Simulation summary

r²SCAN run on substitutional W on the Ru site of the Σ9(221)[1-10] symmetric tilt grain boundary in CsCl-type RuAl, solute coverage 3.75 atoms/nm² finished: shortest W-Ru distance = 2.56 Å, shortest W-Al distance = 2.61 Å, Bader charge of the W solute = -0.32 e, expansion normal to the boundary, relative to the clean one = 0.09 Å